DFT results

Crystal, Case, Functional, Remark, Result
bare Co(0001), "surface Co atom (bonded to 9 Co, and to Cl of the adsorbate; 0.1 Å above the adsorbate-free surface's top heavy atom; one of 8 alike) beside the adsorbed product of the step TaCl5 → TaCl4* + Cl*, coverage 1.19 per nm²", r2SCAN ΔSCF on r2SCAN+rVV10 geometries, "its lab check passed, but had no case like this; the product may have lower forms; about the mean of a spin-split line", "Co 2p3/2 CLS relative to the substrate component -0.17 eV; Co 2p3/2 XPS shift due to initial-state effects, measured from the substrate's own peak -0.15 eV; core-hole screening contribution to the Co 2p3/2 BE shift relative to the substrate signal -0.02 eV"
bare CoSi2(111) slab whose topmost trilayer is Si–Co–Si, "surface Co atom (bonded to 7 Si, and to I and Ti of the adsorbate; 0.4 Å below the adsorbate-free surface's top heavy atom; one of 2 alike) beside reacted TiI4 (split into I3Ti (on Co and Si) and I (on Co and Si)), 0.91 nm⁻² coverage", RPBE ΔSCF on r2SCAN+rVV10 geometries, "its lab check passed, but had no case like this; other products may be lower", Co 2p3/2 CLS relative to the substrate component -0.13 eV
clean Mo(110), "Co atom (bonded to 5 C, and to Mo of the surface) of intact adsorbed dicobalt hexacarbonyl tert-butylacetylene, 0.65 nm⁻² coverage", r2SCAN ΔSCF on r2SCAN+rVV10 geometries, "not checked against measurements; partly dissociated, with a bond stretched by over 18%; less sure for a transition metal in a compound", "core-level Co 2p3/2 binding-energy shift (relative to Co bonded to 5 C and Co in gaseous CCTBA, after adding the adsorbate-free surface's work function) -2.99 eV; initial-state part of the Co 2p3/2 shift (relative to Co bonded to 5 C and Co in gaseous CCTBA, after adding the adsorbate-free surface's work function) -0.62 eV; final-state (screening) part of the Co 2p3/2 shift (relative to Co bonded to 5 C and Co in gaseous CCTBA, after adding the adsorbate-free surface's work function) -2.37 eV"
"hydroxylated monoclinic ZrO2(-111), with 4.5 bridging OH per nm²", "Co atom (in C12H10Co2O6; bonded to 4 C and Co, and to O of the surface) of reacted dicobalt hexacarbonyl tert-butylacetylene (rearranged), coverage 0.75 per nm²", r2SCAN ΔSCF on r2SCAN+rVV10 geometries, not checked against measurements; other products may be lower; less sure for a transition metal in a compound, core-level Co 2p3/2 binding-energy shift (relative to Co bonded to 5 C and Co in gaseous CCTBA) -0.81 eV; initial-state part of the Co 2p3/2 shift (relative to Co bonded to 5 C and Co in gaseous CCTBA) -0.06 eV; final-state (screening) part of the Co 2p3/2 shift (relative to Co bonded to 5 C and Co in gaseous CCTBA) -0.75 eV